First-principles data

compound  space group  case  theory  remark  result
SiHI2* on acac-precovered CoSi(100) (mixed Co–Si termination, 2.6 acac ligands/nm²)  -  1.56 nm² cell, acac: acetylacetonate  rev-vdW-DF2  this method missed its lab check on clean surfaces; the clean surface's cell may differ in width  adsorption energy penalty vs. the clean surface (positive = weaker binding) 1.42 eV
regular Si-O bond near the SiO2/4H-SiC(11-20) interface  -  0.2 Å into the 4H-SiC from interface 1, total charge 0, reaction: Si-O + H2 → Si-H + H-O  r2SCAN+rVV10  one path at one site in one model; not checked against measurements  initial-state energy relative to the isolated neutral site and gas-phase H2 -0.09 eV; relative energy of the transition state (zero: separated neutral site and H2 gas molecule) 3.15 eV; energy of the reaction-path end point relative to the neutral site and H2 at infinite separation 1.72 eV
monoclinic Ga2O3  -  Be replacing Ga neighboring Sn replacing Ga (Be_Ga–Sn_Ga), energetically preferred configuration in each charge state  HSE06 hybrid DFT  not checked against measurements  hydrostatic strain-induced shift in formation energy for charge state q = 0 at ΔV/V = -1.5% -27 meV; hydrostatic strain-induced shift in formation energy for charge state q = 0 at ΔV/V = +1.5% 8 meV; formation enthalpy change of the defect in charge state 0 with -2% equibiaxial strain in the (001) plane -47 meV; formation enthalpy change of the defect in charge state 0 with +2% equibiaxial strain in the (001) plane 33 meV; change in defect formation energy at -1% strain under uniaxial stress along [100], charge state 0 5 meV; change in defect formation energy at +1% strain under uniaxial stress along [100], charge state 0 -9 meV
tetragonal SrTiO3  -  Au replacing Ti (Au_Ti), charge 0, spin 1/2, about C1 symmetry, nucleus: O with 1 Ti at 1.87 Å, 1 Au at 2.14 Å and 3 Sr at 2.54 to 2.89 Å, 2.14 Å from the atom with the most spin  HSE06 hybrid DFT  this charge is never the stable one; some of the distortion may be the host's own  Np↑ − Np↓ in the atom's PAW sphere 0.177 electrons
amorphous Ga-Zn-O with Ga:Zn = 5:1  -  O atom (bonded to 3 Ga at 1.85 to 1.91 Å) (the higher in coupling of 2 such), no defects, quench #6  r2SCAN meta-GGA  such values missed their lab check; a learned potential made the glass  oxygen-17 quadrupolar coupling C_Q 6.38 MHz; ηQ 0.30
isolated slab with 5 metal-atom layers built from bulk ferroelectric Pca21 ZrO2 in the (101) orientation  -  polar axis along c, clean surfaces  r2SCAN+rVV10  not checked against measurements; it may have no barrier to the lower form; only metastable  average bond length of 2-fold coordinated O at the negative polar surface 2.00 Å; mean Bader charge qB of oxygen with 2 cation neighbours at the negatively polarised face -1.25 e; average bond length of 3-fold coordinated O at the negative polar surface 2.15 Å; mean Bader charge qB of oxygen with 3 cation neighbours at the negatively polarised face -1.31 e
Al2O3 on cation-terminated In0.5Ga0.5As(001)  -  O atom (bonded to 3 Al at 1.75 to 1.84 Å; 1.7 Å from the defect's centre; 2.2 Å into the amorphous Al2O3 from the interface) at an O vacancy (charge +2; 1.7 Å into the amorphous Al2O3 from the interface) in a stack  HSE06 ΔSCF  atoms' shifts narrowly missed their lab check; one small model of the interface; the alloy is an ordered stand-in  ΔEB(O 1s) referenced to the average line position inside the a-Al2O3 layer without the defect 1.51 eV
Ti  #194  Bi diffusing by the vacancy mechanism, on the Ti sublattice, in a pair with one Ti vacancy  RPBE on r2SCAN geometries  not checked against measurements  activation energy for migration within the (001) plane 0.66 eV; upper bound on the 3D migration barrier 0.73 eV; E_saddle,max (solute hops) − E_min (solute–vacancy pair) 0.36 eV; solute–vacancy binding energy (positive = attractive) 0.38 eV
amorphous In-Ga-Zn oxide (In:Ga:Zn = 1:1:4)  -  O atom (neighbours Zn at 1.90 Å (which has 4 O), Zn at 1.92 Å (4 O), Zn at 1.93 Å (4 O), In at 2.58 Å (6 O); 2.68 Å from the defect) at interstitial H (charge -1; as H on metal; nearest metals Zn at 1.7 Å, In at 2.0 Å, Zn at 2.8 Å, In at 3.3 Å and Zn at 3.4 Å)  r2SCAN meta-GGA  not checked against measurements; a learned potential made the glass; usually not the lowest form at this charge; without the cell's charged background, about 0.2 eV higher per unit of positive charge; with the core hole its sign may differ  O 1s BE shift (initial state only) vs. mean O BE of the defect-free film -0.23 eV; initial-state O 1s core-level binding energy shift relative to the same atom in the defect-free structure -0.40 eV
a-InGaZnO4  -  Zn atom (neighbours O at 1.89, 1.91, 1.91 and 2.47 Å; nearest metal Ga at 2.92 Å; 4.52 Å from the defect) at an O vacancy holding one H (charge 0; as H on metal; the missing O was bonded to 3 In and 1 Zn; nearest metals Zn at 1.8 Å, In at 2.2 Å, In at 2.4 Å, In at 2.6 Å and Zn at 3.0 Å)  LAK on r2SCAN geometries  not checked against measurements; a learned potential made the glass; it may ionize in a larger cell; the isotropic part lacks core polarization; this form is never the stable one in HSE06  contact hyperfine coupling to the Zn-67 nucleus 9.4 MHz; ⁶⁷Zn hyperfine principal value (smallest in magnitude) 5.5 MHz; principal value of A(⁶⁷Zn) with the second-largest magnitude 6.6 MHz; principal ⁶⁷Zn hyperfine coupling constant of largest magnitude 16.1 MHz
WSi2  #139  S interstitial (S_i), energetically preferred site, S with 6 Si and 2 W neighbors, referenced to S2 gas  RPBE on rescaled r2SCAN geometries  not checked against measurements  dissolution energy neglecting zero-point vibrations 6.17 eV; energy of solution corrected for zero-point vibrations using r2SCAN frequencies 6.24 eV
rutile TiO2  #136  Ru replacing Ti (Ru_Ti), M_tot = 1 μ_B at q = +3, M_tot = 2 μ_B at q = +2  HSE06 hybrid DFT  depends on the cell's size; the host itself traps this carrier about as well  (3+/2+) triple donor level above the valence band 0.41 eV; (3+/2+) triple donor level below the conduction band 3.01 eV